Simulation summary

Compound; System; Method; Remark; log10(ν / s⁻¹) of the reaction out of the adsorbed state at 250 °C; log10 of the first-order rate constant for reaction of the adsorbed species, in s⁻¹, at 250 °C
clean ruthenium (0001) surface; "reaction Ru(chd)(CO)3 → C9H7O3Ru* + H* (by C-H scission; Ru(chd)(CO)3 = tricarbonyl(1,3-cyclohexadiene)ruthenium) at a full inhibitor layer of butanal (bound by butanal → C4H7O* + ½ H2; 3.8 per nm²), 10 Pa gas pressure, 1.57 nm² cell"; transition-state theory on r2SCAN+rVV10; "not checked against measurements; the inhibitors move aside, over an unknown barrier; with estimated vibrations"; 10.2; -0.9
amorphous SiO₂ surface with an OH density of 4.1 nm⁻²; reaction imidazole → N2C3H3* + H* (by N-H scission, opening one of the surface's Si-O bonds), 10 Pa gas pressure, 1.45 nm² cell; transition-state theory on r2SCAN+rVV10; "this method missed its lab check on sticking probabilities; one patch of a glass that a learned potential made; the slab has a lower form; with estimated vibrations"; 11.4; -10.0